{"compound": "thermal ALD of Ir on Ir(211) from Ir(CH2CHCH2)(CO)3, then O3", "system": "doses: 10 Pa for 2 s then 100 Pa for 10 s, with 5 s purges", "method": "a mean-field microkinetic model on optB88-vdW//rev-vdW-DF2 (worse than guessing on published processes)", "remark": "this model missed its lab check; every site acts as a step edge in the model; the precursor already loosens a ligand as it lands; the model has no sink for the precursor's carbon, so any that stays limits growth; crowding rests on a rough rule; saturation is unsure, as dense layers rebuild the surface; near this end, growth that counts as self-limited may still rise with the dose", "lowest temperature of the ALD window (scanned from 50 to 400 °C) [°C]": 75}
{"compound": "amorphous gallium zinc oxide with an atomic Ga:Zn ratio of 1:5", "system": "O atom (bonded to 1 Ga and 2 Zn; to 1 Ga and 3 Zn without the defect; 2.91 Å from the defect) at an O vacancy (charge +2; the missing O was bonded to 4 Zn; nearest metals Zn at 1.9 Å, Zn at 2.0 Å, Zn at 2.3 Å, Zn at 2.4 Å and Ga at 2.9 Å)", "method": "HSE06 on r2SCAN geometries", "remark": "such values missed their lab check; a learned potential made the glass", "quadrupole coupling C_Q of ¹⁷O [MHz]": 5.12}
{"compound": "Nb4N3", "space_group": "I4/mmm", "system": "Mn on Nb's site, the lowest of the inequivalent sites", "method": "r²SCAN", "Bader charge of Mn [e]": 1.07, "magnetic moment of Mn [μB]": 3.88, "relaxation volume [Å³]": -1.1, "shortest Mn-N distance [Å]": 2.19}
{"compound": "initially bare Al(111), then modified (added F: 3.6 per nm²)", "system": "recoil ejection of AlF from the surface, kick along the outward normal to the group AlF as a whole with ligands that it shared with its neighbours, which has 8 Al-Al and 1 F-Al bonds to the surface and whose Al lies 3.72 Å below the highest atom, 0.83 nm² cell at 0 K", "method": "r2SCAN molecular dynamics", "remark": "this method missed its lab check on differences between elements' cohesive energies; it probably has to squeeze past another atom; the threshold for a recoil of one of its atoms alone could be quite different", "threshold recoil energy [eV]": 4.81, "ratio of the threshold recoil energy to the frozen-atom removal energy": 1.26}
{"compound": "reaction Rh(EtCp)(chd)* → Rh(cyclo[CH2CHCHCHCHCH])(EtCp)* + H* on Rh(111) precovered with 1.3 (EtCp) per nm²", "system": "1.57 nm² cell, chd: 1,3-cyclohexadiene", "method": "rev-vdW-DF2", "remark": "this method missed its lab check on clean surfaces' barriers; any barrier to entering the layer is left out", "energy of the transition state relative to the gas-phase reactant [eV]": -0.45}
{"compound": "amorphous gallium zinc oxide with an atomic Ga:Zn ratio of 1:1", "system": "O atom (bonded to 2 Ga and 2 Zn; 3.20 Å from the defect) at an O vacancy holding two H (charge +2; as one H on metal and a hydroxyl; the missing O was bonded to 2 Ga and 1 Zn; nearest metals Ga at 1.7 Å, Ga at 1.9 Å, Zn at 2.3 Å, Zn at 2.7 Å and Ga at 3.4 Å)", "method": "r²SCAN", "remark": "not checked against measurements; a learned potential made the glass; without the cell's charged background, about 0.2 eV higher per unit of positive charge; with the core hole its sign may differ", "initial-state O 1s binding-energy shift (relative to its element's mean in the defect-free film) [eV]": 0.77, "initial-state O 1s binding-energy shift (relative to the same atom without the defect) [eV]": 0.14}
{"compound": "NiAl", "space_group": "Pm-3m", "system": "Y impurity, rich limits set by the pure elements or spontaneous vacancies, ignoring other compounds", "method": "r²SCAN", "remark": "this method missed its lab check", "equilibrium activation energy of diffusion by Al vacancies, from its most stable site (Ni-rich) [eV]": 2.58, "equilibrium activation energy of diffusion by Al vacancies, from its most stable site (Al-rich) [eV]": 3.64}
{"compound": "otherwise adsorbate-free InN(11-20) surface", "system": "reaction Cl* + H* → HCl(g) (recombinative desorption) at two bonded surface atoms (In-Cl and N-H), 1.40 nm² cell", "method": "RPBE//r2SCAN+rVV10", "remark": "not checked against measurements", "reaction energy (to the separated products) [eV]": 2.07}
{"compound": "orthorhombic (Pca2_1) Hf0.5Zr0.5O2(001) ferroelectric capacitor with Ti-terminated TiN(111) electrodes at zero bias", "system": "8 cation planes thick, ordered alloy, rock-salt TiN strained to fit the film, abrupt single-domain model, polarization counted from cubic fluorite, with 1/2 O removed and 1/2 N added for each outermost cation at its top interface, polarized away from the top interface", "method": "PBEsol with a finer k-mesh on r2SCAN+rVV10 geometries", "remark": "the same calculation in HSE06 missed its lab check; the film became distorted at an interface", "electron barrier (interface that the polarization points away from) [eV]": 0.97, "electron barrier (interface that the polarization points toward) [eV]": 0.32, "hole barrier (interface that the polarization points away from) [eV]": 3.04, "hole barrier (interface that the polarization points toward) [eV]": 3.68}
{"compound": "Mo2C", "space_group": "Pbcn", "system": "sulfur interstitial, another low site, S takes a site of C and pushes that atom out, S next to 6 Mo, host C displaced off the lattice sites, 0.06 Å from the nearest ideal C site", "method": "r2SCAN+rVV10 on rescaled r2SCAN geometries", "remark": "not checked against measurements; the lowest interstitial has a host atom off its site, which may take a high barrier to reach", "relative energy (above r2SCAN's most stable site, which has S next to 6 Mo, host C displaced off the lattice sites; without zero-point energy) [eV]": 0.07}
{"compound": "cubic diamond (C)", "system": "molybdenum interstitial, neutral", "method": "r2SCAN + T-matrix", "remark": "not checked against measurements", "lowest resonant phonon-scattering frequency (sharp or broad, from the scattering phase shifts) [THz]": 7.2}
{"compound": "β-Si3N4(0001) terminated with 6.0 OH and 6.0 NH per nm², at an adsorbed HCl coverage of 1.3 per nm²", "system": "1.50 nm² cell", "method": "r2SCAN+rVV10", "remark": "a rebuilt layer, which a real surface needn't reach; the starting surface has a lower form", "mean Bader charge before the modification (surface N bonded to 1 H of the added atoms) [e]": -2.42, "mean Bader charge after the modification (surface N bonded to 1 H of the added atoms) [e]": -2.02, "mean length of the intact back bonds to Si before the modification (surface N bonded to 1 H of the added atoms) [Å]": 1.729, "mean length of the intact back bonds to Si after the modification (surface N bonded to 1 H of the added atoms) [Å]": 1.706}